## C12H21ClO3Sn2 (P-1)
r2SCAN+rVV10 results
average volume of tin atoms by Bader partitioning: 14.5 Å³
average volume of hydrogen atoms by Bader partitioning: 7.2 Å³
average volume of carbon atoms by Bader partitioning: 10.2 Å³
average volume of oxygen atoms by Bader partitioning: 15.5 Å³
average volume of chlorine atoms by Bader partitioning: 32.9 Å³

## Sc₆Ti₇Ni₁₆ (Fm3̄m, no. 225)
r2SCAN results
average volume of scandium atoms by Bader partitioning: 12.0 Å³
average volume of titanium atoms by Bader partitioning: 10.3 Å³
average volume of nickel atoms by Bader partitioning: 16.4 Å³

## Ca₇TeBr₁₂ (R3̄, no. 148)
r2SCAN+rVV10 results
average volume of calcium atoms by Bader partitioning: 13.9 Å³
average volume of tellurium atoms by Bader partitioning: 44.9 Å³
average volume of bromine atoms by Bader partitioning: 43.1 Å³

## Ba₃InB₉O₁₈ (P6₃/m, no. 176)
r2SCAN results
average volume of barium atoms by Bader partitioning: 24.3 Å³
average volume of indium atoms by Bader partitioning: 11.4 Å³
average volume of boron atoms by Bader partitioning: 1.5 Å³
average volume of oxygen atoms by Bader partitioning: 15.0 Å³

## Ca₄TcN₅ (I4, no. 79)
r2SCAN results
average volume of calcium atoms by Bader partitioning: 12.0 Å³
average volume of technetium atoms by Bader partitioning: 11.2 Å³
average volume of nitrogen atoms by Bader partitioning: 15.8 Å³

## CaMg₆Ga₆ (Immm, no. 71)
r2SCAN results
average volume of calcium atoms by Bader partitioning: 16.1 Å³
average volume of magnesium atoms by Bader partitioning: 8.4 Å³
average volume of gallium atoms by Bader partitioning: 31.0 Å³

## SrAg₈Te₆ (R3̄, no. 148)
r2SCAN+rVV10 results
average volume of silver atoms by Bader partitioning: 20.0 Å³
average volume of strontium atoms by Bader partitioning: 19.6 Å³
average volume of tellurium atoms by Bader partitioning: 36.5 Å³

## Na₂ScCrS₄ (P2/m, no. 10)
r2SCAN results
average volume of sodium atoms by Bader partitioning: 8.9 Å³
average volume of scandium atoms by Bader partitioning: 9.8 Å³
average volume of chromium atoms by Bader partitioning: 10.1 Å³
average volume of sulfur atoms by Bader partitioning: 28.5 Å³

## TiTaNb₂ (P4/mmm, no. 123)
r2SCAN results
average volume of titanium atoms by Bader partitioning: 12.8 Å³
average volume of tantalum atoms by Bader partitioning: 19.2 Å³
average volume of niobium atoms by Bader partitioning: 19.8 Å³

## KAg₂SbS₃ (P1̄, no. 2)
r2SCAN results
average volume of potassium atoms by Bader partitioning: 22.0 Å³
average volume of silver atoms by Bader partitioning: 21.6 Å³
average volume of antimony atoms by Bader partitioning: 23.0 Å³
average volume of sulfur atoms by Bader partitioning: 29.0 Å³

## TaCu₂Zn₃ (P4/mmm, no. 123)
r2SCAN results
average volume of tantalum atoms by Bader partitioning: 16.6 Å³
average volume of copper atoms by Bader partitioning: 12.7 Å³
average volume of zinc atoms by Bader partitioning: 13.0 Å³

## Y₂Zn₆In (P3̄m1, no. 164)
r2SCAN results
average volume of yttrium atoms by Bader partitioning: 17.0 Å³
average volume of zinc atoms by Bader partitioning: 18.2 Å³
average volume of indium atoms by Bader partitioning: 24.3 Å³

## RbBiIF₃ (C2/m, no. 12)
r2SCAN results
average volume of rubidium atoms by Bader partitioning: 26.9 Å³
average volume of bismuth atoms by Bader partitioning: 19.9 Å³
average volume of iodine atoms by Bader partitioning: 50.1 Å³
average volume of fluorine atoms by Bader partitioning: 16.1 Å³

## Zn13Ga3 (Amm2)
r2SCAN results
average volume of zinc atoms by Bader partitioning: 16.8 Å³
average volume of gallium atoms by Bader partitioning: 18.8 Å³

## Tl5LaSe4 (C2/m)
r2SCAN+rVV10 results
average volume of thallium atoms by Bader partitioning: 31.6 Å³
average volume of lanthanum atoms by Bader partitioning: 22.1 Å³
average volume of selenium atoms by Bader partitioning: 33.8 Å³

## RaCo(SO4)2 (P-1)
r2SCAN+U results
average volume of radium atoms by Bader partitioning: 28.7 Å³
average volume of cobalt atoms by Bader partitioning: 9.2 Å³
average volume of sulfur atoms by Bader partitioning: 3.5 Å³
average volume of oxygen atoms by Bader partitioning: 15.6 Å³

## Ti2CuSn (P4/mmm)
r2SCAN results
average volume of titanium atoms by Bader partitioning: 12.4 Å³
average volume of copper atoms by Bader partitioning: 17.6 Å³
average volume of tin atoms by Bader partitioning: 24.2 Å³

## CaHfO₃ (Imma, no. 74)
r2SCAN results
average volume of calcium atoms by Bader partitioning: 12.2 Å³
average volume of hafnium atoms by Bader partitioning: 9.8 Å³
average volume of oxygen atoms by Bader partitioning: 14.1 Å³

## Sr₃Ag₈ (Immm, no. 71)
r2SCAN results
average volume of strontium atoms by Bader partitioning: 20.6 Å³
average volume of silver atoms by Bader partitioning: 26.8 Å³

## FrYS₄ (P4/nbm, no. 125)
r2SCAN+rVV10 results
average volume of francium atoms by Bader partitioning: 40.4 Å³
average volume of yttrium atoms by Bader partitioning: 14.2 Å³
average volume of sulfur atoms by Bader partitioning: 24.9 Å³

## HfTiAs2 (P-6m2)
r2SCAN results
average volume of hafnium atoms by Bader partitioning: 14.0 Å³
average volume of titanium atoms by Bader partitioning: 10.5 Å³
average volume of arsenic atoms by Bader partitioning: 24.8 Å³

## double perovskite Ca₂CrReO₆
r2SCAN+U results
average volume of calcium atoms by Bader partitioning: 11.2 Å³
average volume of chromium atoms by Bader partitioning: 7.5 Å³
average volume of rhenium atoms by Bader partitioning: 10.1 Å³
average volume of oxygen atoms by Bader partitioning: 12.0 Å³

## YZrIr₄ (F4̄3m, no. 216)
r2SCAN results
average volume of yttrium atoms by Bader partitioning: 13.5 Å³
average volume of zirconium atoms by Bader partitioning: 14.0 Å³
average volume of iridium atoms by Bader partitioning: 19.1 Å³

## LiCuFeO₄ (Imma, no. 74)
r2SCAN+U results
average volume of lithium atoms by Bader partitioning: 3.2 Å³
average volume of copper atoms by Bader partitioning: 8.8 Å³
average volume of iron atoms by Bader partitioning: 6.9 Å³
average volume of oxygen atoms by Bader partitioning: 13.3 Å³